First-principles data

gas-phase reaction Ru(C2H5)Cp(CO)2 + Si(NH2)4 → Ru(NHSi(NH2)3)Cp(CO)2 + C2H6, second reactant: a molecular model of an amino group; surface modeled: silicon nitride; PW6B95-D3(BJ)//ωB97X-D3(BJ) (remark: not checked against measurements); ΔH_rxn at 298 K 12.4 kJ mol⁻¹
gas-phase reaction Si(OEt)4 + NH3 → Si(NH2)(OEt)3 + EtOH; CCSD(T)//PBE0-D3(BJ) (remark: not checked against measurements); enthalpy of reaction at 298 K 53.8 kJ mol⁻¹
gas-phase reaction GaCl2(OtBu) → GaCl2(OH) + Me2C=CH2; ωB97M-V//PBE0-D3(BJ) (remark: not checked against measurements); enthalpy of reaction at 298 K 62.2 kJ mol⁻¹; Gibbs free energy of reaction at 298 K and 1 bar 7 kJ mol⁻¹; Gibbs free energy of reaction at 500 K and 1 bar -33 kJ mol⁻¹; Gibbs free energy of reaction at 700 K and 1 bar -73 kJ mol⁻¹
the gas-phase ligand exchange ZnCl2 + SiH2Cl2 → ZnHCl + SiHCl3; r²SCAN-D4//ωB97X-D3(BJ) (remark: not checked against measurements); ΔH_rxn at 298 K 12.8 kJ mol⁻¹
the gas-phase reaction VEt4 → VHEt3 + C2H4; ωB97M(2)//PBE0-D3(BJ) (remark: not checked against measurements); enthalpy of reaction at 298 K 135.0 kJ mol⁻¹
gas-phase reaction MoEt5 → MoHEt4 + C2H4; PBE0-D3(BJ) (remark: not checked against measurements); enthalpy of reaction at 298 K 99.4 kJ mol⁻¹; entropy of reaction at 298 K and 1 bar 176 J/(mol K)
gas-phase protolysis MoOCl4 + HN(CH3)2 → MoO(N(CH3)2)Cl3 + HCl; CCSD(T)//ωB97X-D3(BJ) (remark: the same calculation in ωB97M-V missed its lab check on transition metals' reaction enthalpies); ΔH_rxn at 298 K -63.3 kJ mol⁻¹
gas-phase reaction SbH2(OH) → SbH + H2O; r²SCAN-D4//PBE0-D3(BJ) (remark: not checked against measurements); enthalpy of reaction at 298 K 86.5 kJ mol⁻¹
gas-phase formation of SiH3SiH2Cl and SiH3Cl from SiH2Cl2 and Si2H6 by silylation; PBE0-D3(BJ)//ωB97X-D3(BJ) (remark: not checked against measurements); ΔH_rxn at 298 K 8.8 kJ mol⁻¹
gas-phase reaction HfI4 + SiH(OSiH3)3 → Hf(Si(OSiH3)3)I3 + HI, second reactant: a molecular model of a hydride; surface modeled: silica; PBE0-D3(BJ)//ωB97X-D3(BJ) (remark: not checked against measurements; the new group bends back onto the metal, which a surface may not allow); ΔH_rxn at 298 K 183.0 kJ mol⁻¹
gas-phase reaction Al(MeCp)Cl2 → AlCl2 + MeCp; rev-vdW-DF2//PBE0-D3(BJ) (remark: not checked against measurements); enthalpy of reaction at 298 K 299.9 kJ mol⁻¹
gas-phase reaction SiMe3(NEt2) → SiHMe3 + EtN=CHMe; PBE0-D3(BJ) (remark: not checked against measurements); enthalpy of reaction at 298 K 132.6 kJ mol⁻¹; entropy of reaction at 298 K and 1 bar 177 J/(mol K)
gas-phase proton-transfer reaction RhCl(CO)2 + N2H4 → Rh(NH2NH)(CO)2 + HCl; PW6B95-D3(BJ)//ωB97X-D3(BJ) (remark: the same calculation in ωB97M-V missed its lab check on transition metals' reaction enthalpies); ΔH_rxn at 298 K -6.8 kJ mol⁻¹
gas-phase reaction Hf(OEt)4 + H2O → Hf(OH)(OEt)3 + EtOH; PBE0-D3(BJ) (remark: not checked against measurements); enthalpy of reaction at 298 K 10.1 kJ mol⁻¹; entropy of reaction at 298 K and 1 bar 13 J/(mol K)
the gas-phase abstraction Ru(EtCp)(dmpd) + H → Ru(cyclo[C(CH2CH2)CHCHCHCH])(dmpd) + H2, dmpd: 2,4-dimethylpentadienyl; ωB97M-V//ωB97X-D3(BJ) (remark: this method missed its lab check on transition metals' reaction enthalpies); ΔH_rxn at 298 K 39.0 kJ mol⁻¹; free enthalpy of reaction Δ_rG at 100 °C and 1 bar 34.4 kJ mol⁻¹; free enthalpy of reaction Δ_rG at 200 °C and 1 bar 32.8 kJ mol⁻¹; free enthalpy of reaction Δ_rG at 300 °C and 1 bar 31.2 kJ mol⁻¹; free enthalpy of reaction Δ_rG at 400 °C and 1 bar 29.4 kJ mol⁻¹
the gas-phase reaction ZnEt2 + H2O → ZnEt(OH) + C2H6; ωB97M-V//PBE0-D3(BJ) (remark: not checked against measurements); enthalpy of reaction at 298 K -75.8 kJ mol⁻¹; Gibbs free energy of reaction at 298 K and 1 bar -78 kJ mol⁻¹; Gibbs free energy of reaction at 500 K and 1 bar -79 kJ mol⁻¹; Gibbs free energy of reaction at 700 K and 1 bar -81 kJ mol⁻¹
gas-phase reaction Co(EtCp)2 + H2 → Co(EtCp)H + EtCpH; PBE0-D3(BJ) (remark: not checked against measurements; the functionals disagree widely; a ground state's spin is unsure); enthalpy of reaction at 298 K 146.8 kJ mol⁻¹; entropy of reaction at 298 K and 1 bar 100 J/(mol K)
gas-phase reaction Al(dmap)Cl2 → Al(CH3)Cl2 + CH3N(CH3)CH2CHO, dmap: 1-dimethylamino-2-propoxide; r²SCAN+rVV10//PBE0-D3(BJ) (remark: not checked against measurements); enthalpy of reaction at 298 K 305.9 kJ mol⁻¹
gas-phase abstraction from WO2Cl2 by atomic hydrogen to form WO2Cl and HCl; PBE0-D3(BJ)//ωB97X-D3(BJ) (remark: the same calculation in ωB97M-V missed its lab check on transition metals' reaction enthalpies; strong spin-orbit coupling is left out); ΔH_rxn at 298 K 21.8 kJ mol⁻¹
the gas-phase reaction WO2I → WO2 + I; CCSD(T)//PBE0-D3(BJ) (remark: not checked against measurements); enthalpy of reaction at 298 K 316.5 kJ mol⁻¹
the gas-phase addition VOCl3 + NH3 → V(NH2)(OH)Cl3; CCSD(T)//ωB97X-D3(BJ) (remark: not checked against measurements); ΔH_rxn at 298 K 103.0 kJ mol⁻¹
gas-phase reaction CH2CCH2 → CH2CCH + H; optB88-vdW//PBE0-D3(BJ); enthalpy of reaction at 298 K 377.3 kJ mol⁻¹
gas-phase reaction cyclo[C(CH(CH3)2)CH2CH2CH(CH3)CH2CH] → cyclo[C(CHCH3)CH2CH2CH(CH3)CH2CH] + CH3; RPBE//PBE0-D3(BJ); enthalpy of reaction at 298 K 256.7 kJ mol⁻¹
gas-phase reaction Mo(OMe)6 → MoH(OMe)5 + HCHO; ωB97M(2)//PBE0-D3(BJ) (remark: not checked against measurements); enthalpy of reaction at 298 K 171.1 kJ mol⁻¹
gas-phase reaction cyclo[CH(CH3)CH2CH2CH2CH2CH2] → cyclo[C(CH3)CH2CH2CH2CH2CH] + H2; r²SCAN-D4//PBE0-D3(BJ) (remark: not checked against measurements); enthalpy of reaction at 298 K 113.2 kJ mol⁻¹
the gas-phase reaction CH3C(O)CHO → CH3CO + HCO; ωB97M-V//PBE0-D3(BJ) (remark: not checked against measurements); enthalpy of reaction at 298 K 301.0 kJ mol⁻¹
the gas-phase silylation InF3 + Si2H6 → In(SiH3)F2 + SiH3F; r²SCAN-D4//ωB97X-D3(BJ) (remark: not checked against measurements); ΔH_rxn at 298 K -143.8 kJ mol⁻¹
gas-phase protolysis Pt(MeCp)(CH3)3 + CH3CH(CH3)OH → Pt(CH3CH(CH3)O)(MeCp)(CH3)2 + CH4; r²SCAN-D4//ωB97X-D3(BJ) (remark: the same calculation in ωB97M-V missed its lab check on transition metals' reaction enthalpies); ΔH_rxn at 298 K 10.9 kJ mol⁻¹
gas-phase reaction SiH3N(C(CH3)(NCH(CH3)2))(CH(CH3)2) → SiHN(C(CH3)(NCH(CH3)2))(CH(CH3)2) + H2; ωB97M(2)//PBE0-D3(BJ) (remark: not checked against measurements); enthalpy of reaction at 298 K 104.7 kJ mol⁻¹
gas-phase oxidative addition Rh(MeCp) + H2O → RhH(MeCp)(OH); ωB97M-V//ωB97X-D3(BJ) (remark: this method missed its lab check on transition metals' reaction enthalpies); ΔH_rxn at 298 K -97.8 kJ mol⁻¹; free enthalpy of reaction Δ_rG at 100 °C and 1 bar -37.1 kJ mol⁻¹; free enthalpy of reaction Δ_rG at 200 °C and 1 bar -20.5 kJ mol⁻¹; free enthalpy of reaction Δ_rG at 300 °C and 1 bar -4.1 kJ mol⁻¹; free enthalpy of reaction Δ_rG at 400 °C and 1 bar 12.2 kJ mol⁻¹
gas-phase proton-transfer reaction CuCl + CH3OH → Cu(CH3O) + HCl; r²SCAN-D4//ωB97X-D3(BJ) (remark: the same calculation in ωB97M-V missed its lab check on transition metals' reaction enthalpies); ΔH_rxn at 298 K 115.1 kJ mol⁻¹
gas-phase reaction SiH3(NEt2) → SiH3(NHEt) + C2H4; r²SCAN-D4//PBE0-D3(BJ) (remark: not checked against measurements); enthalpy of reaction at 298 K 75.8 kJ mol⁻¹